Computed values

AgCu7 (I4/mmm), (100) surface, 3.7 Å film by EAM (force field) => surface energy per unit area 1.27 J m-2
UO3 (P212121), (100) surface, 7.8 Å film by r2SCAN+rVV10 => surface energy per unit area 0.91 J m-2
Co2Pt3 (I4/mmm), (110) surface, 5.7 Å film by HSE06 (remark: doubtful: it includes the strain energy of another functional's geometry) => surface energy per unit area 1.96 J m-2
(100) In2GeSTe2 surface (I4mm, #107), 8.4 Å slab by MACE-MPA-0 (machine-learned potential) => surface energy per unit area 0.07 J m-2
(010) Nb3WMo6 surface (P21/m, #11), 8.9 Å slab by r²SCAN => surface energy per unit area 2.90 J m-2
(11-20) GaBNP surface (P3m1, #156), 6.4 Å slab by PBEsol => surface energy per unit area 1.13 J m-2
(0001) V4Cr2Mn3 surface (P-3m1, #164), 14.9 Å slab by r²SCAN => surface energy per unit area 3.81 J m-2
(100) Pb3Sn2S4Se surface (I4mm, #107), 8.3 Å slab by r2SCAN+rVV10 => surface energy per unit area 0.34 J m-2